DFT results

Crystal; Symmetry; Functional; Remark; Result; observed
Ag12Te5S2; P-3m1; DFT-PBE; -; E_f 0.06 eV per atom; -
Li2Pt4ZnAl; P4/mmm; DFT-r2SCAN; -; V/N 13.3 Å³/atom; -
K₈Ni₂Mo₃O₁₆; C2; DFT-r2SCAN; -; calculated smallest direct band-gap energy Eg,dir 0.83 eV; -
Lu₄P₂S₃; Cm; DFT-r2SCAN; -; V/N 23.0 Å³/atom; -
Ag₃Sb; Pmma; DFT-r2SCAN; -; net magnetic moment μ 0.00 μB per atom; -
SrAg₂; P6/mmm; DFT-r2SCAN; -; net magnetic moment μ 0.00 μB per atom; -
LiNi₆CoO₈; Fm3̄m; r2SCAN+U; -; ρ 6.34 g/cm³; -
Ba4As2O; Aem2; r2SCANh; -; V/N 33.1 Å³/atom; -
NaAgCl₂; P6₃mc; r2SCAN+rVV10; -; V/N 21.3 Å³/atom; -
AgMoF8; P21; r2SCAN+U; -; calculated band gap 0.53 eV; -
copper strontium tin selenide; Ama2; r2SCAN+rVV10; -; net magnetic moment μ 0.00 μB per atom; -
Ac7B2N9; P3; DFT-r2SCAN; -; net magnetic moment μ 0.00 μB per atom; -
Cs₂GdAlO₄; I4̄; DFT-r2SCAN; -; "ρ 5.21 g/cm³; formation energy ΔEcp relative to the most competing phases 63 meV per atom; E_coh 5.27 eV per atom"; -
Na₃Sm₂Ru₃O₁₂; P1̄; DFT-HSE06; 4f moments left out; net magnetic moment μ 0.15 μB per atom; -
Th2Fe2Si2C; C2/m; DFT-r2SCAN; -; "maximum local moment m_max 1.53 μ_B; magnetization 0.00 T; magnitude of the spin polarisation of the Fermi-level density of states 0.0 %; energy of the lowest non-ferromagnetic order relative to the ferromagnetic state -68 meV per magnetic atom"; -
Sc₁₂Co₄Ru₃; Immm; DFT-r2SCAN; -; V/N 18.8 Å³/atom; -
Si₃P₅H₇; P1; DFT-r2SCAN; -; "ρ 1.46 g/cm³; E_coh 3.21 eV per atom"; -
KNaO; P4/nmm; DD-r2SCANH; -; calculated band gap 5.67 eV; -
BaMnRhP2; P4/nmm; DFT-r2SCAN; -; net magnetic moment μ 0.00 μB per atom; -
α-HoSF; -; DFT-PBE; -; E_f -3.00 eV per atom; -
antifluorite potassium hexachlororhenate; -; DFT-HSE06; -; "maximum local moment m_max 1.88 μ_B; magnetization 0.00 T; energy of the lowest non-ferromagnetic order relative to the ferromagnetic state -8 meV per magnetic atom"; ordered moment 2.6 μB (for Re, 4.2 K)
LaPtBe4; P-6m2; DFT-r2SCAN; -; net magnetic moment μ 0.00 μB per atom; -
Ca₂Re₂Si₂B; I4/mmm; DFT-r2SCAN; -; calculated band gap 0.00 eV; -
LuHfCu₃Al; P6₃mc; DFT-r2SCAN; -; "smallest principal value of the plasma frequency tensor 2.97 eV; intraband plasma frequency maximised over crystal directions 3.87 eV; √⟨v_F²⟩ 2.97 10⁵ m/s; ρλ product 15.3 10⁻¹⁶ Ω m²; ρλ along the best axis 11.9 10⁻¹⁶ Ω m²; highest ρλ among the transport axes 17.9 10⁻¹⁶ Ω m²"; -
La2SnOS4; Pbam; DFT-r2SCAN; -; V/N 20.7 Å³/atom; -
RbZnScF₆; F4̄3m; DFT-r2SCAN; -; "ρ 3.81 g/cm³; formation energy ΔEcp relative to the most competing phases 33 meV per atom; E_coh 4.72 eV per atom"; -
copper(I) telluride; C2/m; DFT-r2SCAN; -; E_f -0.06 eV per atom; Cu2Te (phase not stated): formation enthalpy -10 kcal/mol (298 K)
U3AsN4; R-3m; DFT-r2SCAN; -; net magnetic moment μ 0.38 μB per atom; -
Lu₃Hf₄Nb₃O₂₀; P1̄; r2SCANh; -; calculated band gap 4.92 eV; -
LaTe2S; Cmcm; rev-vdW-DF2; -; net magnetic moment μ 0.00 μB per atom; -
KLiSe; P4/nmm; r2SCAN+rVV10; -; "ρ 2.89 g/cm³; formation energy ΔEcp relative to the most competing phases -59 meV per atom; E_coh 3.16 eV per atom"; -
SrCaMn2O4; R-3m; r2SCAN+U; -; E_f -2.50 eV per atom; -